Computed values

Q: What does HSE06 ΔSCF on r²SCAN+rVV10 geometries give for a C atom (in C8H19O3Ti; bonded to 3 H and C; one of 6 alike) of the adsorbed product of the step O-Ti(OtBu)3* + H2O → O-Ti(OH)(OtBu)2* + tBuOH (earlier: Ti(OtBu)4 binds at O-H and loses OtBu as tBuOH) on hydroxyl-covered anatase TiO2(001) with a terminal OH density of 4.7 × 10¹⁴ cm⁻² (adsorption density 0.78 nm⁻²) (remark: its lab check passed, but had no case like this; the real surface's full reconstruction is left out; the product may have lower forms)?
A: The BE(C 1s) relative to E_vac of the surface prior to adsorption (single-line experimental calibration) is 290.16 eV.

Task: estimate the r²SCAN+rVV10//rev-vdW-DF2 result for adsorbed H2 reacting with adsorbed F to give adsorbed HF and adsorbed H on Si-terminated HfSi(210) (axes b < c < a) (remark: not checked against measurements).
Answer: reaction energy with each species adsorbed separately 1.27 eV

Task: estimate the RPBE result for an ordered alloy with C on 1 of 16 Ge sites in Ge (Fd-3m) (neutral Ge15C cell of symmetry F-43m, in tension along [111], other stresses relaxed).
Answer: true tensile stress at 22.5% strain 7.66 GPa

Task: estimate the rev-vdW-DF2 result for an ordered monolayer of the phosphonic acid C18H39O3P (R-PO(OH)2 → RPO3H* + H*, R = octadecyl, H* on a surface anion) on unpassivated (010) face of β-Ga2O3 (remark: not checked against measurements; the uncoated surface has a lower, rebuilt form; a small difference, which magnifies errors; at one density or more, protons moved, so the layer isn't quite the equation's product; at one density or more, includes a rearrangement of the surface).
Answer: ΔE per added molecule (1.46 → 2.91 molecules/nm², ΔE < 0 favorable) -4.8 eV and ΔE per added molecule (2.91 → 4.37 molecules/nm², ΔE < 0 favorable) -3.7 eV

Q: What does r²SCAN+rVV10 give for polar orthorhombic (Pca21) Hf0.5Zr0.5O2 with Se on 6.25% of the anion sites (stress-free, one quasi-random Hf16Zr16O60Se4 cell)?
A: The mass density is 8.293 g/cm³ and the effective frequency of the polar lattice vibrations is 272 cm⁻¹.

Q: What does rev-vdW-DF2 give for Ni(acac)2 adsorbed on Ni/Si-terminated NiSi(111) precovered with 2.6 H per nm² (1.54 nm² cell, acac: acetylacetonate)?
A: The net Bader charge of the adsorbate is -2.71 e.

Task: estimate the DFT (r2SCAN) result for an intact Si-O bond near the interface of m-HfO2(001) on amorphous SiO2 (0.6 Å into the amorphous SiO2 from interface 1, total charge 0, reaction: Si-O + NH3 → Si-NH2 + H-O) (remark: one path at one site in one model; the bonds that change differ from those named; not checked against measurements).
Answer: EIS relative to neutral site + NH3(g) -0.21 eV and formation energy of the final state from the neutral site and gas-phase NH3 0.12 eV

Task: estimate the PBEsol on r²SCAN+rVV10 geometries result for a Pca2_1 Hf0.5Zr0.5O2 (111) slab in vacuum (4 cation layers) ([001] polar axis, Hf and Zr on alternating atomic planes, adsorption of 4 H2O per face plus transfer of 1 H⁺ from the positive to the negative face in each 45 Å² cell) (remark: not checked against measurements; some molecules are loosely bound and turn easily; sensitive to the arrangement of H).
Answer: vacuum level (VL) offset of the +P face with respect to the −P face 0.93 eV

Q: What does RPBE//rev-vdW-DF2 give for the surface reaction MoI4* + SiI3* → MoI3* + SiI4* on the mixed Mo/Si-terminated (110) surface of tetragonal MoSi2 (remark: this method puts whole depositions too far uphill)?
A: The reaction energy with each species adsorbed separately is 1.00 eV.

Task: estimate the DFT (LDA) result for polar orthorhombic (Pca21) ZrO2 with Ba on 3.12% of the cation sites and W on 3.12% of the cation sites (zero stress, single Zr30BaWO64 SQS, single domain, axis 1 ∥ long axis, axis 3 ∥ P (fluorite reference)) (remark: not checked against measurements; uncertain, as one strain is very soft).
Answer: piezoelectric coefficient d33 -4.8 pm/V, piezoelectric coefficient d31 -2.8 pm/V, piezoelectric coefficient d32 -1.7 pm/V, piezoelectric coefficient d15 -2.3 pm/V and piezoelectric coefficient d24 10.8 pm/V

Task: estimate the hybrid DFT (HSE06) result for an O vacancy with added Cl near the Al2O3/Al0.25Ga0.75N(0001) interface (Al2O3/Al0.25Ga0.75N interface #1 (Ga-polar, (0001)), 0.8 Å on the amorphous Al2O3 side) (remark: one site in one model; a nearby site is lower; a lower state of another sort isn't counted; a lower structure may be missing; not checked against measurements).
Answer: energy gain upon attaching an isolated chlorine atom with the electron chemical potential at the VBM of Al0.25Ga0.75N 0.41 eV and Cl binding energy relative to the gas-phase atom (positive when bound, EF midway between the VBM and CBM of Al0.25Ga0.75N) 2.27 eV

Q: What does harmonic transition-state theory on RPBE//rev-vdW-DF2 give for the reaction WO2Cl2* → WO2Cl* + Cl* on Si-terminated tetragonal WSi2(112) precovered with 18.5 W per nm² (1.24 nm² cell) (remark: the surface itself rearranges; an adsorbed state may be short-lived; it may split as it lands; the layer is metastable; may be too fast, as any rise to the separated fragments isn't counted)?
A: The log10(k1/s⁻¹), forward step, T = 200 °C is 10.9, the log10(k1/s⁻¹), forward step, T = 300 °C is 11.2 and the log10(k1/s⁻¹), forward step, T = 400 °C is 11.5.